Computed values

DFT (r2SCAN) run on ruthenium metal (P63/mmc), free-standing wire, 0.94 nm across and running along [10-10],, 24 atoms in one repeat length (remark: magnetic here, unlike the bulk, perhaps spuriously; functionals differ widely on its moments) finished: largest atomic moment, m_max = 0.77 Bohr magnetons, lowest site magnetic moment (largest moment taken as positive) = -0.14 Bohr magnetons, sum of local magnetic moments per 24-atom cell = 4.68 Bohr magnetons
DFT (r2SCAN) run on metallic rhodium (Fm-3m), free-standing (111) slab, 0.66 nm thick,, 3 atomic planes, ordered array of 8 N adatoms per nm² on the upper surface (remark: magnetic here, unlike the bulk, perhaps spuriously; functionals differ widely on its moments; the adsorbed layer is unstable against desorbing as molecules) finished: largest atomic moment, m_max = 0.22 Bohr magnetons, lowest site magnetic moment (largest moment taken as positive) = -0.02 Bohr magnetons, sum of local magnetic moments per 7-atom cell = 0.59 Bohr magnetons
RPBE on rescaled r²SCAN geometries run on nickel disilicide (Fm-3m), free-standing (111) slab, 0.62 nm thick,, 6-atomic-layer slab, Si-terminated on both sides, unrelaxed spacing of 0.78 Å to the subsurface Ni layer, ordered H adlayer of 8 atoms/nm² on the top surface finished: largest atomic moment, m_max = 0.10 Bohr magnetons, lowest site magnetic moment (largest moment taken as positive) = 0.01 Bohr magnetons, sum of local magnetic moments per 7-atom cell = 0.23 Bohr magnetons
PBEsol on rescaled r²SCAN geometries run on dinickel silicide (Pnma), free-standing (010) slab, 0.18 nm thick,, 1-atomic-layer slab finished: largest atomic moment, m_max = 0.42 Bohr magnetons, lowest site magnetic moment (largest moment taken as positive) = -0.01 Bohr magnetons, sum of local magnetic moments per 6-atom cell = 0.86 Bohr magnetons
DFT (r2SCAN) run on ruthenium monoaluminide (Pm-3m), free-standing (110) slab, 2.32 nm thick,, thickness of 11 atomic planes (remark: magnetic here, unlike the bulk, perhaps spuriously; functionals differ widely on its moments) finished: largest atomic moment, m_max = 0.32 Bohr magnetons, lowest site magnetic moment (largest moment taken as positive) = -0.03 Bohr magnetons, sum of local magnetic moments per 22-atom cell = 0.64 Bohr magnetons
DFT (r2SCAN) run on tantalum metal (Im-3m), free-standing wire, 0.63 nm across and running along [110],, 8 atoms in one repeat length (remark: magnetic here, unlike the bulk, perhaps spuriously; functionals differ widely on its moments; its moments gain little, and may vanish with more k-points) finished: largest atomic moment, m_max = 0.18 Bohr magnetons, lowest site magnetic moment (largest moment taken as positive) = -0.08 Bohr magnetons, sum of local magnetic moments per 8-atom cell = 0.25 Bohr magnetons
RPBE on rescaled r²SCAN geometries run on tantalum mononitride (P-6m2), free-standing (0001) slab, 1.3 nm thick,, 9-atomic-layer slab with two Ta-terminated surfaces (remark: functionals differ widely on its moments) finished: largest atomic moment, m_max = 0.00 Bohr magnetons
DFT (PBEsol) run on Co (P63/mmc), free-standing 1.06 nm thick (10-10) film, 10 atomic layers, both faces Co-terminated and cut 0.71 Å above the next layer finished: largest atomic moment, m_max = 1.77 Bohr magnetons, lowest site magnetic moment (largest moment taken as positive) = 1.58 Bohr magnetons, sum of local magnetic moments per 10-atom cell = 16.40 Bohr magnetons
PBEsol on rescaled r²SCAN geometries run on moly disilicide (I4/mmm), free-standing wire, 0.82 nm across and running along [110],, 18 atoms per unit cell, composition Mo6Si12 (remark: functionals differ widely on its moments; its moments gain little, and may vanish with more k-points) finished: largest atomic moment, m_max = 0.00 Bohr magnetons
RPBE on rescaled r²SCAN geometries run on niobium monoarsenide (I41md), free-standing wire, 1.25 nm across and running along [100],, 24 atoms per unit cell, composition Nb12As12 (remark: partly reconstructed from the ideal cut; functionals differ widely on its moments; its moments gain little, and may vanish with more k-points) finished: largest atomic moment, m_max = 0.00 Bohr magnetons
PBEsol on rescaled r²SCAN geometries run on titanium disilicide (Fddd), free-standing (001) slab, 0.64 nm thick,, thickness of 3 atomic layers, top surface covered by an ordered layer of adsorbed fluorine at 5.1 atoms nm⁻², lattice parameters ordered a < b < c (remark: functionals differ widely on its moments) finished: largest atomic moment, m_max = 0.00 Bohr magnetons
DFT (r2SCAN) run on TiN (Fm-3m), free-standing 0.75 nm diameter [110] nanowire, 14 atoms per repeat, as Ti7N7 (remark: magnetic here, unlike the bulk, perhaps spuriously) finished: largest atomic moment, m_max = 0.65 Bohr magnetons, lowest site magnetic moment (largest moment taken as positive) = -0.04 Bohr magnetons, sum of local magnetic moments per 14-atom cell = 1.61 Bohr magnetons
DFT (r2SCAN) run on TiAl (P4/mmm), free-standing 0.85 nm diameter [100] nanowire, indices of the four-atom cell, 14 atoms per repeat, as Al7Ti7 (remark: magnetic here, unlike the bulk, perhaps spuriously) finished: largest atomic moment, m_max = 1.46 Bohr magnetons, lowest site magnetic moment (largest moment taken as positive) = -0.53 Bohr magnetons, sum of local magnetic moments per 14-atom cell = 5.15 Bohr magnetons
PBEsol on rescaled r²SCAN geometries run on scandium trialuminide (Pm-3m), free-standing wire, 0.78 nm across and running along [110],, 16 atoms per unit cell, composition Al12Sc4 (remark: functionals differ widely on its moments; its moments gain little, and may vanish with more k-points) finished: largest atomic moment, m_max = 0.00 Bohr magnetons
DFT (r2SCAN) run on C (Fd-3m), cleavage through a sheet of interstitial H in the (111) plane, 18.24 H per nm² or 1 per primitive cell of the plane, neutral cell, cut between atomic planes 1.54 Å apart (remark: the electronic state may change as the cut opens; the guests by themselves already part the crystal) finished: largest site magnetic moment with the two halves moved rigidly far apart = 0.52 Bohr magnetons
RPBE on rescaled r²SCAN geometries run on titanium trialuminide (I4/mmm), free-standing wire, 0.61 nm across and running along [110],, D022 structure, 10 atoms per repeat, as Al7Ti3 finished: largest atomic moment, m_max = 1.09 Bohr magnetons, lowest site magnetic moment (largest moment taken as positive) = -0.01 Bohr magnetons, sum of local magnetic moments per 10-atom cell = 2.63 Bohr magnetons